Simulation summary

Sr2NH2(NH2) [Imm2] by HSE06 -> calculated energy gap 3.4 eV
tetragonal Ac₂O₂Te [#139] by r2SCAN -> net magnetic moment μ 0.0 Bohr magnetons per atom
monoclinic Li₂O₆TeTh [#4] by r2SCAN -> ΔHf -2.4 eV/atom
tetragonal MgMnO₂ [#123] by r2SCAN+U -> largest atom-resolved magnetic moment 4.19 μ_B, volume magnetization μ0M 0.00 T, FM stabilisation energy against the most favourable competing order -77 meV per magnetic atom